PET-OMAD-S (machine-learned potential) gives PdPtBiSn (space group P-6m2) (2 + 2 superlattice) an elastic constant C44 of 42.26 GPa. MACE-MPA-0 (machine-learned potential) gives Mn3Fe3Sn2 (space group P-6m2) an elastic constant C44 of 38.77 GPa, a max. Γ phonon freq. (computed cell) of 209.2 cm⁻¹, a VRH Poisson's ratio of 0.250, an aggregate compressional wave velocity V_P of 3.997 km s⁻¹, a polycrystalline transverse sound velocity of 2.306 km s⁻¹ and a Debye temperature from elastic constants of 313.5 K. PET-OMat-S (machine-learned potential) predicts that Ti₂PI (space group P6̄m2) has an elastic constant C44 of 69.32 GPa, a max. Γ phonon freq. (computed cell) of 366.1 cm⁻¹, a VRH Poisson's ratio of 0.218, an aggregate compressional wave velocity V_P of 5.460 km s⁻¹, a polycrystalline transverse sound velocity of 3.280 km s⁻¹ and a Debye temperature from elastic constants of 405.3 K. MACE-MPA-0 (machine-learned potential) gives the Fe-Co-Ni compound FeCo₂Ni (space group P4/mmm) an elastic constant C44 of 118.2 GPa, a VRH Poisson's ratio of 0.303, an aggregate compressional wave velocity V_P of 5.716 km s⁻¹, a polycrystalline transverse sound velocity of 3.036 km s⁻¹ and a Debye temperature from elastic constants of 450.7 K. PBEsol+D3 predicts that ordered Hg₀.₅Zn₀.₅Se₀.₅S₀.₅ (space group R3m) (1/1 SL) (remark: doubtful) has an elastic constant C44 of 12.72 GPa, a VRH Poisson's ratio of 0.390, an aggregate compressional wave velocity V_P of 3.553 km s⁻¹, a polycrystalline transverse sound velocity of 1.507 km s⁻¹ and a Debye temperature from elastic constants of 176.8 K. PET-MAD-S 1.6+D3(BJ) (machine-learned potential) gives ZrSSe (space group P3m1) an elastic constant C44 of 8.18 GPa. PET-OMat-S (machine-learned potential) gives the Co-Pt-Cu compound CoPtCu₂ (space group P4mm) an elastic constant C44 of 104.4 GPa, a max. Γ phonon freq. (computed cell) of 248.5 cm⁻¹, a VRH Poisson's ratio of 0.311, an aggregate compressional wave velocity V_P of 4.646 km s⁻¹, a polycrystalline transverse sound velocity of 2.435 km s⁻¹ and a Debye temperature from elastic constants of 347.9 K. PET-OMAD-S (machine-learned potential) predicts that PbSnSi₂Ge₄ (space group P3m1) (1/1 SL) has an elastic constant C44 of 25.71 GPa. PET-MAD-S 1.6 (machine-learned potential) predicts that ZrWC (zirconium tungsten carbide) (space group P3m1) has an elastic constant C44 of 27.75 GPa and a max. Γ phonon freq. (computed cell) of 614.5 cm⁻¹. PET-MAD-S 1.6+D3(BJ) (machine-learned potential) predicts that ordered Hf₀.₅Zr₀.₅SSe (space group P3m1) (2/2 SL) has an elastic constant C44 of 8.12 GPa. PET-OMat-S (machine-learned potential) predicts that TaMoN₂ (tantalum molybdenum nitride) (space group P6̄m2) has an elastic constant C44 of 162.1 GPa, a VRH Poisson's ratio of 0.278, an aggregate compressional wave velocity V_P of 7.069 km s⁻¹, a polycrystalline transverse sound velocity of 3.919 km s⁻¹ and a Debye temperature from elastic constants of 592.4 K. PET-OMAD-S (machine-learned potential) gives HfMoCN (space group P-3m1) (2 + 2 superlattice) an elastic constant C44 of 166.0 GPa, a VRH Poisson's ratio of 0.265, an aggregate compressional wave velocity V_P of 6.539 km s⁻¹, a polycrystalline transverse sound velocity of 3.700 km s⁻¹ and a Debye temperature from elastic constants of 548.8 K. PET-OMat-S (machine-learned potential) predicts that the Ta-Ti-Co-Al compound TaTiCo₄Al₂ (space group P4/mmm) (1/1 SL) has an elastic constant C44 of 93.47 GPa, a VRH Poisson's ratio of 0.329, an aggregate compressional wave velocity V_P of 5.607 km s⁻¹, a polycrystalline transverse sound velocity of 2.833 km s⁻¹ and a Debye temperature from elastic constants of 405.6 K. PBEsol+D3(BJ) gives GeSSe (space group P3m1) an elastic constant C44 of 14.99 GPa, a max. Γ phonon freq. (computed cell) of 354.9 cm⁻¹ and a VRH Poisson's ratio of 0.288. MACE-MPA-0+D3(BJ) (machine-learned potential) gives ordered In₀.₇₅Ga₀.₂₅Te₀.₅Se₀.₂₅S₀.₂₅ (space group P3m1) (1/1 SL) an elastic constant C44 of 6.39 GPa, a max. Γ phonon freq. (computed cell) of 251.5 cm⁻¹ and a VRH Poisson's ratio of 0.300. DFT (PBEsol) predicts that ordered CdSi₀.₅Ge₀.₅N₂ (space group P3m1) (1/1 SL) has an elastic constant C44 of 43.99 GPa. SevenNet-0 (machine-learned potential) predicts that the Ni-Ag-Cu compound NiAgCu₂ (space group P4/mmm) has an elastic constant C44 of 52.31 GPa and a max. Γ phonon freq. (computed cell) of 231.2 cm⁻¹. PET-OMAD-S (machine-learned potential) predicts that the Ag-Au-In-Sn compound Ag₃Au₃InSn (space group P6̄m2) (1/1 SL) has an elastic constant C44 of 24.92 GPa, a max. Γ phonon freq. (computed cell) of 158.5 cm⁻¹, a VRH Poisson's ratio of 0.410, an aggregate compressional wave velocity V_P of 3.178 km s⁻¹, a polycrystalline transverse sound velocity of 1.239 km s⁻¹ and a Debye temperature from elastic constants of 159.3 K. MACE-MPA-0 (machine-learned potential) gives Ni₄GaGeAl₂ (space group P4/mmm) (1/1 SL) (remark: doubtful: it relaxed to a cell whose proportions differ from the given one's by over 8%) an elastic constant C44 of 74.83 GPa. SevenNet-0 (machine-learned potential) gives the Mn-Ni-Cu-Bi compound Mn₂NiCuBi₂ (space group P4̄m2) an elastic constant C44 of 19.49 GPa and a max. Γ phonon freq. (computed cell) of 192.4 cm⁻¹.